First-principles data

Compound  System  Theory  Remark  Lowest segregation energy E$_{seg}$,min with respect to the most stable solute site in bulk Rh (negative if bound) [eV]
N at the Σ5 (001) twist grain boundary in fcc Rh  1.38 solute atoms per nm²  RPBE  the same calculation in r2SCAN missed its lab check  -0.93